PBEsol+DMFT predicts that HfCo2Si2 in I4/mmm has a largest long-lived d-shell local moment in the paramagnetic state of 0.134 μB, a maximum instantaneous local moment of a d shell of 1.347 μB and a QP mass enhancement of 1.234.

PBEsol+DMFT gives Mn2CoAl in F-43m (-0.5% uniaxial strain along [001]) a largest long-lived d-shell local moment in the paramagnetic state of 3.144 μB and a maximum instantaneous local moment of a d shell of 3.405 μB.

PBEsol+DMFT gives In$_{2}$CuTi$_{2}$Zr in I4/mmm, tetragonal a largest long-lived d-shell local moment in the paramagnetic state of 0.429 μB, a maximum instantaneous local moment of a d shell of 1.713 μB and a QP mass enhancement of 1.308.

PBEsol+DMFT predicts that titanium(III) nitride in P-62m, hexagonal has a largest long-lived d-shell local moment in the paramagnetic state of 0.190 μB, a maximum instantaneous local moment of a d shell of 1.458 μB and a QP mass enhancement of 1.194.